First-principles data

## ZnO (P63mc) with Ta on 1.39% of the Zn sites (5.9×10²⁰ cm⁻³), periodic array of neutral dopants, at the undoped r2SCAN lattice, site symmetry 3m
DFT (r2SCAN) results
remark: not checked against measurements; another form is close in energy, and other methods may prefer it
mean nearest-neighbor distance of Ta: 1.930 Å
shortest nearest-neighbor distance of Ta: 1.885 Å
longest nearest-neighbor distance of Ta: 2.026 Å
displacement of Ta from the lattice site: 0.06 Å
mean nearest-neighbor distance of the replaced atom in the undoped host: 1.973 Å
mean linear lattice strain if the cell were freed: 0.315 %